tungsten disilicide, [1-11] step on the (110) surface, C11b structure, unreconstructed, one layer high, from the vicinal (3 2 -1) surface with terraces 9.8 Å wide, third lowest-energy edge termination in PBEsol at midway chemical potentials, whose least coordinated atom is W with 5 neighbours, with 1 fewer Si atom per period than the crystal and its terraces would have, mean over the W atoms with 8 neighbours within 3.13 Å by PBEsol -> outward displacement from the bulk position normal to the vicinal surface -0.09 angstrom, average relative bond-length change Δd/d_bulk -0.8 %, occupied d-band center relative to the Fermi level -2.35 eV
pseudomorphic Mo on Ti(0001) by r²SCAN+rVV10 -> lower in-plane principal strain of the pseudomorphic layer, reference its own bcc (110) (tensile +) -6.8 %, higher principal coherency strain in the film, against its own bcc (110) (positive if tensile) 14.1 %, lattice mismatch strain of the film against fcc (111) at the same volume per atom (positive if the film is stretched) 4.6 %
non-crystalline In–Ga–Zn oxide with [In]:[Ga]:[Zn] = 3:1:1, O atom (neighbours Ga at 1.85 Å (which has 4 O), In at 2.09 Å (6 O), In at 2.10 Å (6 O)), melt-quench model no. 1, without defects, 1 eV smearing, energy calibration from the experimental ZnO peak position by r²SCAN with a full core hole (remark: not checked against measurements; a learned potential made the glass) -> O K-edge XANES peak height (absolute cross section, peak 1 of 3) 0.83 Mb, O K-edge XAS peak cross-section (peak 2 of 3) 1.05 Mb, σ_peak (O K-edge XAS, peak 3 of 3) 0.31 Mb
breaking of the Sn-O bond in a cluster model of SnO2, Sn(OH)3-OSn(OH)3, on reaction with HF in the aqueous phase, 1 M etchant, 4 extra explicit solvent waters, competing path to the lowest found, bond from metal to incoming group forms first by ωB97M-V/C-PCM//B3LYP-D4 (remark: this method missed its lab check; the metal has fewer neighbors than in many solids, so may react far more easily than its film; the metal may hold too few waters; ωB97M-V's barriers on metals are below measured ones; forms with a further bridge, which can be much lower, were left out) -> Gibbs energy of activation at 25 °C taken as the largest increase from the reactants or any preceding minimum 64.1 kJ mol⁻¹